1. RuPtNi2 (P4/mmm): DFT (PBEsol) E_f 0.01 eV atom⁻¹
2. Ge4STe3 (Cm), I substituting for Te (site 1 of 4), 1 in 12: LAK (remark: doubtful: it includes the strain energy of another functional's geometry) ΔE_sub 0.96 eV
3. MgCdZnTe3 (Imm2), (010) surface, 8.9 Å film: r²SCAN+rVV10 ionization energy 5.68 eV
4. BaZrP2 (R-3m): rev-vdW-DF2 (remark: doubtful: the average over energy may be far from the value at the Fermi level itself, and can even change the other way) DOS near EF (about ±0.4 eV) 0.228 states/eV per atom
5. Hf3FeRh2 (101) surface (P4/mmm), 11.9 Å film: DFT (r2SCAN) magnetic moment per atom 0.16 μB per atom
6. TiRuRhIn (F-43m): r²SCAN+rVV10 DOS near EF (about ±0.4 eV) 0.227 states/eV per atom
7. ordered Ge0.0625Si0.9375 (Pmm2), neutral silicon vacancy (V(Si)) (site 8 of 11), 32-atom cell, Si-rich: DFT-LDA (remark: doubtful: it includes the strain energy of another functional's geometry) formation energy E_f 3.51 eV
8. CdZnSSe (110) surface (Pmn2_1), 14.0 Å film: PBEsol+D3 EA 4.15 eV
9. Cd3Zn2Se4Te (Cm), neutral cadmium vacancy (V(Cd)) (site 3 of 3), 30-atom cell, from the pure elements: PET-OMAD-S (machine-learned potential) formation energy E_f 1.55 eV
10. FeCo3Pd3 (100) surface (Imm2), 6.6 Å film: DFT (r2SCAN) calculated VBM–CBM gap 0.00 eV
11. CaPtGe (Imm2), Ni substituting for Pt, 1 in 8: DFT (r2SCAN) DOS near EF (about ±0.4 eV) 0.373 states/eV per atom
12. WMoS3Se (P2/m): TM (remark: doubtful) electron band mass 0.60 mₑ
13. BaCdOPo (11-20) surface (P6_3mc), 6.7 Å film: r²SCAN+D4 EA 2.67 eV
14. La2Ni2O5 (C2/c), indium dopant on a nickel site (In(Ni)) (6-fold site), 1 in 8: DFT (r2SCAN) unit cell dimension a 7.902 Å, lattice parameter b 7.843 Å, lattice parameter c 7.569 Å, average distance from the dopant site to its 6 nearest neighbors 2.130 Å, relative variation of the volume per atom 3.048 %
15. CuNiIrS4 (Imma), aluminum dopant on an iridium site (Al(Ir)), 1 in 4: PBEsol+DMFT largest paramagnetic-state d-shell local moment at long times 0.128 μB, largest instantaneous d-shell magnetic moment 1.127 μB
16. LaY14Zr (P4/mmm), neutral zirconium interstitial (Zr(i)), 32-atom cell, from the pure elements: DFT-LDA (remark: doubtful: it includes the strain energy of another functional's geometry) formation energy E_f 1.45 eV
17. KGeF3 (P21/m), (010) surface, 11.2 Å film: DFT (r2SCAN) surface formation energy 0.24 J m⁻²
18. Rb6Na2Au4BiSb3 (Cm): PET-OMat-S+D3(BJ) (machine-learned potential) bulk elastic modulus 19 GPa
19. Ca2LaN2 (C2/m): DFT-LDA DOS near EF (about ±0.4 eV) 0.241 states/eV per atom
20. Zr2Ti2SeS7 (Cm): SOGGA11 (remark: doubtful) electron band mass 0.66 mₑ
21. Rb4TeSSe4 (Cm): SG4 electron band mass 0.51 mₑ
22. Ta5Rh4Pd (P4/mmm), (101) surface, 11.2 Å film: vdW-DF-C09 work function Φ 3.98 eV
23. L12 Fe3Pt (311) surface (Pm-3m), 4.4 Å film: PET-OMat-S (machine-learned potential) surface formation energy 2.17 J m⁻²
24. NbCo5 (F-43m): HISS (remark: doubtful: the cells may be in different spin or electronic states, so their differences needn't come from the stated change) DOS near EF (about ±0.4 eV) 0.406 states/eV per atom, spin polarization near EF -13.74 %, max. atomic spin moment ms 2.017 μB
25. SrSiO3 (Pm-3m), Rh substituting for Si, 1 in 8: hybrid DFT (HSE06) net μ_spin per cell 1 μB, max. atomic spin moment ms 0.590 μB
26. ZrTi2PdSi4 (Pm): SevenNet-0 (machine-learned potential) bulk elastic modulus 127 GPa
27. B3N2P (I-4m2), (100) surface, 8.3 Å film: hybrid DFT (HSE06) calculated VBM–CBM gap 1.01 eV
28. CsHgFCl2 (010) surface (P2_1/m), 4.5 Å film: DFT (PBEsol) (remark: doubtful: the cells may differ in a second way, such as a distortion that only some of them made, so their differences needn't come from the stated change) calculated VBM–CBM gap 3.49 eV
29. Zr2VCoCu2 (C2/m): DFT (r2SCAN) mean separation ⟨d⟩ between cobalt and its 12 closest neighbors 2.726 Å, mean separation ⟨d⟩ between copper and its 12 closest neighbors 2.730 Å
30. Sr3VSi2O8 (P-3m1), Sn substituting for Si, 1 in 6: BEEF-vdW net μ_spin per cell 8.999 μB, max. atomic spin moment ms 2.568 μB
31. K2NiF4-type dicalcium silicate, hafnium dopant on a calcium site (Hf(Ca)), 1 in 10: hybrid DFT (HSE06) calculated widest band gap in the vicinity of the Fermi level 4.579 eV, calculated energy separation between the highest filled and lowest empty states 1.540 eV
32. Ti4TaN4 (I4/m), neutral tantalum vacancy (V(Ta)), 36-atom cell: DFT (PBEsol) DOS near EF (about ±0.4 eV) 0.396 states/eV per atom